Simulation summary

rock-salt tin arsenide (Fm-3m, #225) (compare: structure) was studied in PBEsol, where its DFT energy gap at the PBEsol level equals 0.00 eV.
Al3Ba (Cmcm, #63) (compare: mixture) was studied in PBEsol, where its DFT energy gap at the PBEsol level equals 0.00 eV.